Simulation summary

When a vacancy of Sn in rutile SnO2 (P42/mnm) (charge -4) is calculated with r²SCAN (remark: such values missed their lab check, which had only other elements), the initial-state Sn 3d binding-energy shift from the perfect crystal (mean over 2 atoms 3.1 Å from the defect's centre) is -1.97 eV, the initial-state Sn 3d binding-energy shift from the perfect crystal (mean over 4 atoms 3.7 Å from the defect's centre, the lower in value of 2 sorts there) is -1.49 eV and the initial-state Sn 3d binding-energy shift from the perfect crystal (mean over 4 atoms 3.7 Å from the defect's centre, the higher in value of 2 sorts there) is -1.42 eV.